Computed values

Ru5Ni6Co (Immm) by PET-OMat-S (machine-learned potential) -> ΔHf 0.2 eV atom⁻¹
rhombohedral AgAu2PdCa4 (R-3m) by DFT-r2SCAN -> ΔHf -0.7 eV atom⁻¹
tetragonal Ni4Mg2C (I4_1/amd) by DFT-r2SCAN -> ΔHf -0.2 eV atom⁻¹
trigonal Sn2Ir2Mg (P-3m1) by TM (remark: doubtful: it includes the strain energy of another functional's geometry) -> ΔHf -0.3 eV atom⁻¹
tetragonal Cu4PdAg3Hf4 (I4mm) by MACE-MPA-0 (machine-learned potential) -> ΔHf -0.2 eV atom⁻¹
monoclinic K2SbBr5 (C2) by DFT-HSE06 (remark: doubtful: it includes the strain energy of another functional's geometry) -> ΔHf -1.3 eV atom⁻¹
TiV2NbO8 (Pm) by AM05 (remark: doubtful: it includes the strain energy of another functional's geometry) -> ΔHf -2.5 eV atom⁻¹
monoclinic VTaZnO6 (Cm) by DFT-r2SCAN -> ΔHf -2.5 eV atom⁻¹
monoclinic Cr2Nb2VTi2 (C2/m) by MACE-MPA-0 (machine-learned potential) -> ΔHf 0.1 eV atom⁻¹
trigonal Zn2Rh3Zr (P-3m1) by PET-MAD-S 1.6 (machine-learned potential) -> ΔHf -0.7 eV atom⁻¹
Mg2In7 (P-31m) by r²SCAN+SOC -> ΔHf -0.1 eV atom⁻¹
tetragonal CdCs2GeS4 (I-4) by SCAN+rVV10 (remark: doubtful: it includes the strain energy of another functional's geometry) -> ΔHf -1.0 eV atom⁻¹
orthorhombic NiCu3O4 (Fmmm) by DFT-PBEsol (remark: doubtful) -> ΔHf -0.7 eV atom⁻¹
triclinic Ga3Al3P5As (P1) by rVV10 (remark: doubtful: it includes the strain energy of another functional's geometry) -> ΔHf -0.5 eV atom⁻¹
trigonal CrMgRb2H6 (P-3m1) by DFT-HSE06 -> ΔHf -0.2 eV atom⁻¹
monoclinic AlIn2As2Sb (Cm) by DFT-HSE06 (remark: doubtful: it includes the strain energy of another functional's geometry) -> ΔHf -0.4 eV atom⁻¹
orthorhombic AgBa2 (Pnma) by DFT-PBEsol -> ΔHf -0.2 eV atom⁻¹
monoclinic V2ZrTe6 (C2/m), 2D form, 1L by rVV10 -> ΔHf -0.3 eV atom⁻¹
PtNi3Ge2 (P4mm) by DFT (LDA) (remark: doubtful: it includes the strain energy of another functional's geometry) -> ΔHf -0.4 eV atom⁻¹
cubic IrRuMnNb (F-43m) by vdW-DF (remark: doubtful: it includes the strain energy of another functional's geometry) -> ΔHf -0.3 eV atom⁻¹
Sc5ZrAu4 (P4/mmm) by DFT-r2SCAN -> ΔHf -0.7 eV atom⁻¹
tetragonal ordered YIn0.75Ga0.25Al2 (I4/mmm) by MACE-MPA-0 (machine-learned potential) -> ΔHf -0.4 eV atom⁻¹
triclinic ordered Pb2SnMgTe3.5S0.5 (P1) by DFT-HSE06 -> ΔHf -0.5 eV atom⁻¹
tetragonal Cu2NiMo (P4mm) by MS-PBEl (remark: doubtful: it includes the strain energy of another functional's geometry) -> ΔHf 0.1 eV atom⁻¹
rhombohedral AgSrBa2 (R3m) by PET-MAD-S 1.6 (machine-learned potential) -> ΔHf -0.1 eV atom⁻¹
hexagonal Zn3PdPt2Zr3 (P-62m) by DFT (LDA) (remark: doubtful: it includes the strain energy of another functional's geometry) -> ΔHf -0.7 eV atom⁻¹
orthorhombic TiHf2N2O3 (Amm2) by DFT-PBEsol -> ΔHf -2.6 eV atom⁻¹
orthorhombic molybdenum disilicide (Pnma) by DFT-PBEsol -> ΔHf -0.6 eV atom⁻¹ [observed: MoSi2 (I4/mmm): formation enthalpy -130 kJ/mol]
monoclinic Y6C2N (C2/m) by DFT (LDA) (remark: doubtful: it includes the strain energy of another functional's geometry) -> ΔHf -0.7 eV atom⁻¹
hexagonal GaCo3Sc2 (P6_3/mmc) by DFT-HSE06 (remark: doubtful: it includes the strain energy of another functional's geometry) -> ΔHf -0.5 eV atom⁻¹
orthorhombic Al2NiCo5Nb4 (Amm2) by DFT-PBEsol -> ΔHf -0.3 eV atom⁻¹
HgTl2SnI4 (C2/m) by DFT-PBEsol -> ΔHf -0.6 eV atom⁻¹